DFT results

Task: estimate the r2SCAN+rVV10 result for N2Tm3 [No. 164].
Answer: density 10.55 g/cm3 and density of states at the Fermi level 0.28 per eV per atom

Task: estimate the r2SCAN+D4 result for 1T-hafnium disulphide.
Answer: density 5.89 g/cm3 and energy relative to the most stable decomposition products -90 meV atom⁻¹
When it is measured, the density is 6.03 g/cm³ (hexagonal, theoretical density).

Q: What does r2SCAN+rVV10 give for ordered Hg0.5Cd0.5Se0.5S0.5 [No. 9]?
A: The density is 6.53 g/cm3, the energy relative to the most stable decomposition products is 41 meV atom⁻¹ and the energy of cohesion is 2.44 eV atom⁻¹.

Q: What does r2SCAN meta-GGA give for ordered Ta0.75Nb0.25C [No. 221]?
A: The density is 12.74 g/cm3, the energy relative to the most stable decomposition products is 10 meV atom⁻¹, the energy of cohesion is 8.27 eV atom⁻¹ and the density of states at the Fermi level is 0.32 per eV per atom.

Task: estimate the r2SCAN meta-GGA result for Dy3Fe2Si3 [Cmcm].
Answer: density 7.59 g/cm3, energy relative to the most stable decomposition products 34 meV atom⁻¹ and density of states at the Fermi level 0.60 per eV per atom

Q: What does r2SCAN meta-GGA give for Nd2CuSn6 [Cmmm]?
A: The density is 7.58 g/cm3, the energy relative to the most stable decomposition products is 12 meV atom⁻¹ and the density of states at the Fermi level is 0.26 per eV per atom.

Task: estimate the DFT (PBEsol) result for GaSnTi6 [No. 187].
Answer: density 5.95 g/cm3, energy relative to the most stable decomposition products 17 meV atom⁻¹ and density of states at the Fermi level 0.72 per eV per atom

Q: What does r2SCAN+U give for Ba2ZnMoO6 [R-3m]?
A: The density is 6.38 g/cm3 and the energy relative to the most stable decomposition products is 31 meV atom⁻¹.

Q: What does r2SCAN+rVV10 give for BaNaO7ScSi2 [No. 11]?
A: The density is 3.91 g/cm3, the energy relative to the most stable decomposition products is -3 meV atom⁻¹ and the energy of cohesion is 6.34 eV atom⁻¹.

Task: estimate the r2SCAN meta-GGA result for Y2FeC4 [Ibam].
Answer: density 5.19 g/cm3, energy relative to the most stable decomposition products 6 meV atom⁻¹, energy of cohesion 6.54 eV atom⁻¹ and density of states at the Fermi level 0.03 per eV per atom

Task: estimate the r2SCAN meta-GGA result for AlCuHg2Te4 [No. 121].
Answer: density 6.67 g/cm3, energy relative to the most stable decomposition products 9 meV atom⁻¹ and energy of cohesion 2.49 eV atom⁻¹

Task: estimate the r2SCAN+rVV10 result for BiRhSe [No. 198].
Answer: density 10.32 g/cm3, energy relative to the most stable decomposition products -110 meV atom⁻¹ and energy of cohesion 4.19 eV atom⁻¹
In experiments on BiRhSe (P213), the density is 10.47 g/cm³ (pyrite type, 298 K, ordered, X-ray density).

Q: What does r2SCAN meta-GGA give for Cu20Sb11Sr3 [No. 216]?
A: The density is 7.60 g/cm3, the energy relative to the most stable decomposition products is 63 meV atom⁻¹, the energy of cohesion is 3.43 eV atom⁻¹ and the density of states at the Fermi level is 0.37 per eV per atom.

Task: estimate the r2SCAN meta-GGA result for Tm2Co3Si [P63/mmc].
Answer: density 9.94 g/cm3, energy relative to the most stable decomposition products 35 meV atom⁻¹ and density of states at the Fermi level 0.63 per eV per atom

Task: estimate the r2SCAN meta-GGA result for fcc metallic lead.
Answer: density 11.03 g/cm3, energy relative to the most stable decomposition products 0 meV atom⁻¹, energy of cohesion 2.81 eV atom⁻¹ and density of states at the Fermi level 0.49 per eV per atom
In the lab, Pb (Fm-3m) shows a density of 11.35 g/cm³ (at STP) and a cohesive energy of 2.04 eV per atom (fcc).

Task: estimate the r2SCAN meta-GGA result for CoGa3Mg2 [No. 194].
Answer: density 5.61 g/cm3, energy of cohesion 2.94 eV atom⁻¹ and density of states at the Fermi level 0.415 per eV per atom

Q: What does r2SCAN meta-GGA give for titanium arsenide [No. 194]?
A: The density is 5.90 g/cm3, the energy of cohesion is 4.84 eV atom⁻¹ and the density of states at the Fermi level is 0.468 per eV per atom.

Q: What does r2SCAN+rVV10 give for ordered Hg0.6Zn0.4Te0.2Se0.8 [No. 44]?
A: The density is 7.22 g/cm3, the energy relative to the most stable decomposition products is 40 meV atom⁻¹, the energy of cohesion is 2.32 eV atom⁻¹ and the density of states at the Fermi level is 0.01 per eV per atom.

Task: estimate the r2SCAN meta-GGA result for Ca2Ag5Zn5 [Pmmm].
Answer: density 6.97 g/cm3, energy relative to the most stable decomposition products 1 meV atom⁻¹, energy of cohesion 2.38 eV atom⁻¹ and density of states at the Fermi level 0.42 per eV per atom

Task: estimate the r2SCAN+rVV10 result for Mn3N [No. 182].
Answer: density 6.40 g/cm3, energy relative to the most stable decomposition products 42 meV atom⁻¹, energy of cohesion 4.17 eV atom⁻¹ and density of states at the Fermi level 0.46 per eV per atom

Q: What does r2SCAN+rVV10 give for In3Se2S2 [C2/m]?
A: The density is 5.72 g/cm3, the energy relative to the most stable decomposition products is 32 meV atom⁻¹, the energy of cohesion is 3.47 eV atom⁻¹ and the density of states at the Fermi level is 0.17 per eV per atom.

Q: What does r2SCAN+U+rVV10 give for AsCu2O7V [No. 9]?
A: The density is 4.34 g/cm3 and the energy relative to the most stable decomposition products is 20 meV atom⁻¹.

Task: estimate the r2SCAN+rVV10 result for sodium hexachlorohafnate [No. 148].
Answer: density 3.19 g/cm3, energy relative to the most stable decomposition products 8 meV atom⁻¹ and energy of cohesion 4.06 eV atom⁻¹

Task: estimate the r2SCAN+rVV10 result for LiS2Y [No. 166].
Answer: density 3.30 g/cm3, energy relative to the most stable decomposition products -51 meV atom⁻¹ and energy of cohesion 5.17 eV atom⁻¹

Q: What does r2SCAN meta-GGA give for Al6Co5 [No. 164]?
A: The density is 5.62 g/cm3, the energy relative to the most stable decomposition products is 65 meV atom⁻¹, the energy of cohesion is 4.55 eV atom⁻¹ and the density of states at the Fermi level is 0.45 per eV per atom.

Q: What does r2SCAN meta-GGA give for CsCl-type MgPd [Pm-3m]?
A: The density is 6.91 g/cm3, the energy relative to the most stable decomposition products is -78 meV atom⁻¹, the energy of cohesion is 3.62 eV atom⁻¹ and the density of states at the Fermi level is 0.40 per eV per atom.

Q: What does r2SCAN+U+rVV10 give for Fe3GaLi4O8 [No. 115]?
A: The density is 4.64 g/cm3 and the energy relative to the most stable decomposition products is 12 meV atom⁻¹.

Q: What does r2SCAN meta-GGA give for Fe3Ni13 [No. 187]?
A: The density is 8.99 g/cm3, the energy relative to the most stable decomposition products is 20 meV atom⁻¹, the energy of cohesion is 4.72 eV atom⁻¹ and the density of states at the Fermi level is 0.72 per eV per atom.

Task: estimate the r2SCAN+D4 result for bismuthyl nitrate [No. 39].
Answer: density 5.99 g/cm3 and energy relative to the most stable decomposition products 39 meV atom⁻¹
Experimentally, BiO(NO3) (phase not stated) has a density of 4.928 g/cm³.

Q: What does r2SCAN+rVV10 give for AuSe3Th4 [No. 139]?
A: The density is 10.58 g/cm3, the energy relative to the most stable decomposition products is -10 meV atom⁻¹, the energy of cohesion is 6.18 eV atom⁻¹ and the density of states at the Fermi level is 0.63 per eV per atom.

Task: estimate the r2SCAN meta-GGA result for Al5Cu7Mg [No. 44].
Answer: density 5.67 g/cm3, energy relative to the most stable decomposition products 41 meV atom⁻¹, energy of cohesion 3.81 eV atom⁻¹ and density of states at the Fermi level 0.21 per eV per atom

Task: estimate the r2SCAN meta-GGA result for lead tellurate [No. 60].
Answer: density 6.94 g/cm3, energy relative to the most stable decomposition products 10 meV atom⁻¹ and energy of cohesion 3.93 eV atom⁻¹